DFT results

PBEsol gives HfSnS3Se (space group P3m1) (-1.2% uniaxial strain along [1-100]) (remark: doubtful: the gap is so narrow that the bands may be inverted) a m$_{e}$* of 0.42 m₀.
PBEsol predicts that Cs2NaYCl6 (space group Fm-3m) (at 1 GPa) has a computed electronic band gap of 5.0 eV.